crystal, system, theory, remark, molar reaction entropy ΔrS at T = 298 K and p = 1 bar [J/(mol K)], change in zero-point energy on reaction [kJ/mol]
gas-phase reaction of Rh(CH2CHCH2)(CO)2 with Cl2 giving the oxidative-addition product Rh(CH2CHCH2)Cl2(CO)2, -, ωB97X-D3(BJ), -, -158.8, 8.3
reaction Hf(N(CH3)2)4(g) + SiHCl3(g) → Hf(N(CH3)2)3(SiCl3)(g) + HN(CH3)2(g), -, ωB97X-D3(BJ), -, -14.3, 13.1
gas-phase ligand-exchange reaction PtF6 + SiH2Cl2 → PtHF5 + SiHCl2F, -, ωB97X-D3(BJ), "a species has a lower, rearranged form", 44.8, -1.4
"gas-phase protolytic release of EtCpH from (EtCp)Rh(CO)2 by PH3, leaving Rh(PH2)(CO)2", EtCpH: 1-ethylcyclopentadiene, ωB97X-D3(BJ), -, 43.6, 4.4
gas-phase protolysis TaH2Cp2F + HF → TaHCp2F2 + H2, -, ωB97X-D3(BJ), -, -14.8, -10.9
gas-phase ligand-exchange reaction InHCl2 + SiH4 → InH2Cl + SiH3Cl, -, ωB97X-D3(BJ), -, 10.2, -0.6
the gas-phase ligand exchange IrH2F4 + BH3 → IrH3F3 + BH2F, -, ωB97X-D3(BJ), "a species has a lower, rearranged form; a species is a high-lying quartet, not what would really form", 22.9, 4.2
gas-phase conversion of Ti(CH3)Cl3 to TiCl3I via protonolysis by HI with release of CH4, -, ωB97X-D3(BJ), -, -13.7, 13.9
the gas-phase protolysis SiBr3I + HI → SiBr2I2 + HBr, -, ωB97X-D3(BJ), -, 2.1, 1.2
the gas-phase protolysis Co(Me-amd)2 + HCOOH → Co(Me-amd)(HCOO) + HMe-amd, "HMe-amd: N,N'-dimethylacetamidine, Me-amd: N,N'-dimethylacetamidinate", ωB97X-D3(BJ), -, 18.2, 3.3
gas-phase abstraction Ir(acac)3 + OH → Ir(CH3C(O)CHC(CH2)O)(acac)2 + H2O, acac: acetylacetonate, ωB97X-D3(BJ), -, 15.9, -1.4
gas-phase ligand-exchange reaction TaHF4 + BH3 → TaH2F3 + BH2F, -, ωB97X-D3(BJ), -, 14.2, 3.7
gas-phase conversion of In(CH3O)F2 to In(CH3O)2F via protonolysis by CH3OH with release of HF, -, ωB97X-D3(BJ), -, -24.1, -6.7
gas-phase conversion of Sn(CH3)2F2 to Sn(CH3)F3 via protonolysis by HF with release of CH4, -, ωB97X-D3(BJ), -, -9.0, 3.7
gas-phase CpH elimination CpRh(CO)2 + PH3 → Rh(PH2)(CO)2 + HCp, -, ωB97X-D3(BJ), -, 32.2, 3.6
gas-phase oxidative addition Mo(EtCp)2 + H2 → MoH2(EtCp)2, -, ωB97X-D3(BJ), -, -140.0, 23.1